Simulation summary

formula	space group	case	theory	remark	result	observed
alpha-tantalum metal	-	-	DFT (PBE)	-	density of states within about 0.2 eV of the Fermi level 1.349 states/eV per atom; mean Fermi velocity 5.883 10⁵ m/s; shear modulus (Hill average) 65.68 GPa; Young's modulus (Hill average) 177.1 GPa; elastic constant C11 263.8 GPa; elastic constant C12 160.1 GPa	shear modulus 68.65 GPa, Young's modulus 186 GPa (wire), C11 267 GPa (bcc), C12 158.16 GPa (bcc)
Ir5PdGe2Si	Amm2	-	DFT (PBE)	doubtful: it includes the strain energy of another functional's geometry	formation energy -0.2 eV/atom	-
NaLuMn₂O₆	Pmn2₁	-	PBE+U	-	largest spin moment on one atom 3.150 μB	-
GaSe	P63/mmc	started as NiAs type	r2SCAN+D3(BJ)	-	density of states within about 0.2 eV of the Fermi level 0.269 states/eV per atom; mean Fermi velocity 8.747 10⁵ m/s; energy relative to the P-6m2 structure 276.4 meV/atom	-